[r2SCAN+rVV10] ZnF2(110) plus one ZnF2 unit, ligand transfer F* + HCl → Cl* + HF, which hands Cl to the added Zn atom (originally bonded to 5 F), surface unit cell of 1.65 nm²: zero-point correction to the activation barrier (from the adsorbed state) = -0.04 eV, zero-point correction to the transition-state energy (relative to the separated reactants) = 0.01 eV, zero-point correction to the adsorption energy before reaction = 0.05 eV
[ωB97M-V//ωB97X-D3(BJ)] gaseous Ge(OH)(iPr-amd), name: (N,N'-diisopropylacetamidinato)(hydroxo)germanium (remark: not checked against measurements): vertical ionization energy = 7.85 eV, adiabatic ionization energy = 7.34 eV